tetragonal NdRh2P2 [P4/nmm]
functional: BEEF-vdW
remark: doubtful: it includes the strain energy of another functional's geometry
energy of formation: -1.04 eV per atom

rhombohedral NbW2Mo3Co7 [R3m], neutral cobalt-on-niobium antisite, 52-atom cell, from the pure elements
functional: MACE-MPA-0 (machine-learned potential)
defect formation energy: 0.59 eV

hexagonal TbPt2In [P63/mmc]
functional: hybrid DFT (HSE06)
net moment: 1.55 μB per atom

CaF2-type NiSi2, bismuth replacing nickel, 1 in 16
functional: DFT-PBEsol
remark: doubtful
substitution energy: 6.22 eV

rhombohedral Hf2V3Fe [R-3m]
functional: optB88-vdW
density of states within about 0.4 eV of the Fermi level: 1.020 states/eV per atom

tetragonal Ga2Se2Te [I41md], bismuth replacing tellurium, 1 in 6
functional: SCAN+rVV10
net spin moment of the cell: 1 μB
largest spin moment on one atom: 0.382 μB

monoclinic Sc2Co2Si [C2/m], neutral scandium vacancy defect, 35-atom cell
functional: N12
density of states within about 0.4 eV of the Fermi level: 0.942 states/eV per atom

orthorhombic SrTa2O6 [Pnma], silver replacing strontium, 1 in 4
functional: BEEF-vdW
remark: doubtful: the moment doesn't fit the electron count, so bands are partly filled on this k-mesh
net spin moment of the cell: 0.833 μB
largest spin moment on one atom: 0.312 μB

B11 TiAg, indium replacing silver, 1 in 16
functional: DFT (LDA)
remark: doubtful: it includes the strain energy of another functional's geometry
substitution energy: -0.26 eV

(100) tetragonal LuCuAs2 surface [P4/nmm], 5.7 Å film
functional: DFT-PBEsol
work function: 4.52 eV

CoRuP2 [P21/m]
functional: DFT-PBEsol
lowest optical phonon at the zone centre (negative if imaginary): 127.4 cm⁻¹

ZrTaV2Ge2 [P4mm], neutral Ta-on-V antisite, 24-atom cell
functional: DFT-PBEsol
density of states within about 0.4 eV of the Fermi level: 0.485 states/eV per atom

monoclinic MgLa2Y [C2/m], neutral lanthanum vacancy defect (13-fold site), 32-atom cell
functional: hybrid DFT (HSE06)
density of states within about 0.4 eV of the Fermi level: 1.045 states/eV per atom

Cu2SnS3, (010) film, about 11 Å thick (on the ordered crystal's own axes), with Se for the outermost S
functional: hybrid DFT (HSE06)
ionization potential: 5.08 eV

monoclinic InAlSb2 [Cm]
functional: DFT (r2SCAN)
density of states within about 0.4 eV of the Fermi level: 0.382 states/eV per atom

orthorhombic CaLa2Cu4Si4 [Immm]
functional: DFT (r2SCAN)
lattice constant a: 4.134 Å
lattice constant b: 4.243 Å
lattice constant c: 23.88 Å

ZrV2Ga4 [I4/mmm], (101) surface, 12.0 Å film
functional: OFR2
work function: 4.58 eV

tetragonal Cs2NaLaBr4Cl2 [I4/mmm]
functional: DFT (r2SCAN)
computed band gap: 4.75 eV

SrAu2Al2 [P4/nmm], neutral Sr vacancy, 40-atom cell
functional: DFT (r2SCAN)
density of states within about 0.4 eV of the Fermi level: 0.463 states/eV per atom

tetragonal SrLaIr4Ge4 [P4/mmm]
functional: DFT (r2SCAN)
density of states within about 0.4 eV of the Fermi level: 0.352 states/eV per atom

tetragonal La2IrPd [P4/mmm]
functional: DFT-PBEsol
remark: without LO-TO splitting
top optical phonon: 151 cm⁻¹

rhombohedral Ba2BiTaO6 [R-3], iridium replacing bismuth, 1 in 4
functional: MS0
remark: doubtful: it includes the strain energy of another functional's geometry
substitution energy: 2.69 eV

trigonal ZnIr2Sn2 [P-3m1]
functional: r2SCAN+rVV10
energy of formation: -0.24 eV per atom

monoclinic Ba2CoB2O6 [C2/m]
functional: PBEsol+U
remark: not the ground state
largest spin moment on one atom: 2.741 μB